{"compound": "InSbSSe2", "space_group": "P3m1", "method": "LAK", "hole eff. mass (directional harmonic avg.) [m_e]": 0.561}
{"compound": "tetragonal La2SrO2F4", "space_group": "I4/mmm", "method": "r2SCAN+SOC", "calculated electronic band gap [eV]": 3.38}
{"compound": "cubic scandium tin selenide Sc2SnSe4", "space_group": "Fd-3m", "method": "r²SCAN", "ΔEf [eV atom⁻¹]": -1.46}
{"compound": "tetragonal Pt-Au-Zn compound PtAu2Zn", "space_group": "P4/mmm", "method": "AM05", "ΔEf [eV atom⁻¹]": -0.25}
{"compound": "trigonal Cu4Cd2S3Se3", "space_group": "P3m1", "method": "r²SCAN", "remark": "without LO-TO splitting", "ω_max(Γ) [cm^-1]": 298}
{"compound": "orthorhombic Rb-Au-Bi compound Rb2AuBi", "space_group": "Cmcm", "method": "LDA", "transverse elastic wave velocity in the polycrystal [km s⁻¹]": 0.983, "θD from the mean sound velocity [K]": 100.8}
{"compound": "tetragonal Ta-Rh-Ru compound Ta2RhRu", "space_group": "P4/mmm", "system": "in the Ta2RhCo lattice", "method": "r²SCAN", "ρ0λ within the basal plane [10⁻¹⁶ Ω m²]": 5.362, "ρ × λ parallel to the c axis [10⁻¹⁶ Ω m²]": 8.391}
{"compound": "hexagonal cadmium aluminum boride Cd3AlB8", "space_group": "P6/mmm", "method": "LDA", "ΔEf [eV atom⁻¹]": 0.37}
{"compound": "Nb7Ir", "space_group": "I4/mmm", "method": "PET-OMat-S (machine-learned potential)", "remark": "without LO-TO splitting", "ω_max(Γ) [cm^-1]": 236}
{"compound": "trigonal mercury tin gallium fluoride HgSnGaF6", "space_group": "P3", "method": "r2SCAN+rVV10", "remark": "without LO-TO splitting", "ω_max(Γ) [cm^-1]": 536}
{"compound": "TiNi2P2", "space_group": "I4/mmm", "method": "PBEsol", "B0 [GPa]": 196}
{"compound": "rhombohedral Sc2SbSe", "space_group": "R3m", "method": "PBEsol", "ΔEf [eV atom⁻¹]": -1.23}
{"compound": "low-pressure Mg3BN3", "system": "(0001) biaxial strain, ε = -0.75%", "method": "rev-vdW-DF2", "strain energy [meV atom⁻¹]": 0.949, "half-trace of the in-plane stress tensor (compression negative) [GPa]": -1.647}
{"compound": "hexagonal Sr-Mg-Ga compound SrMgGa4", "space_group": "P-6m2", "method": "PBEsol", "ρ × λ parallel to the c axis [10⁻¹⁶ Ω m²]": 33.84}
{"compound": "CaSbS2Br", "space_group": "C2/m", "method": "PET-MAD-S 1.6+D3(BJ) (machine-learned potential)", "remark": "without LO-TO splitting", "ω_max(Γ) [cm^-1]": 317}
{"compound": "tetragonal Ag-Cu-Sn compound Ag2CuSn", "space_group": "P4/mmm", "system": "in the Pd2CuSn lattice", "method": "r²SCAN", "resistivity ρ at 300 K [μΩ-cm]": 5.1}
{"compound": "monoclinic Sn4Te4SeS", "space_group": "P2/m", "method": "r2SCAN+rVV10", "remark": "doubtful", "DOS near EF (about ±0.2 eV) [states/eV per atom]": 0.458}
{"compound": "BaPt3Cu2", "space_group": "P6/mmm", "method": "PET-OMat-S (machine-learned potential)", "ΔEf [eV atom⁻¹]": -0.49}
{"compound": "trigonal hafnium titanium sulfide HfTiS4", "space_group": "P-3m1", "system": "(0001) biaxial strain, ε = +2.4%", "method": "r2SCAN+D3(BJ)", "strain energy [meV atom⁻¹]": 12.26, "half-trace of the in-plane stress tensor (compression negative) [GPa]": 3.982}
{"compound": "thortveitite (Sc2Si2O7)", "space_group": "C2/m", "method": "HSE06", "calculated electronic band gap [eV]": 6.39}
{"compound": "BeZnS2", "space_group": "Pmn21", "method": "LDA", "cell volume per atom [Å³/atom]": 16.1}
{"compound": "Ba2LaRuO6", "space_group": "R-3", "method": "r²SCAN", "remark": "not the ground state; doubtful: two programs disagree under PBEsol", "lowest zone-centre optic mode frequency (negative when imaginary) [cm^-1]": 37.46}
{"compound": "monoclinic scandium aluminum gallium silicide Sc6AlGaSi4", "space_group": "C2/m", "system": "(001) biaxial strain, ε = +0.8%", "method": "r²SCAN", "maximum first-shell Al–neighbour separation r_max [Å]": 2.822, "ε⊥ (normal to the (001) plane) [%]": -0.197}
{"compound": "tetragonal CuAgAsO4", "space_group": "I-4", "method": "HISS", "remark": "doubtful: it relaxed to a cell whose proportions differ from the given one's by over 8%", "hole eff. mass (directional harmonic avg.) [m_e]": 2.309, "polycrystalline shear modulus in the Voigt-Reuss-Hill approximation [GPa]": 22.98, "aggregate Young's modulus Y (VRH) [GPa]": 61.39, "C11 [GPa]": 161.1, "C12 [GPa]": 72.07, "C13 [GPa]": 52.66}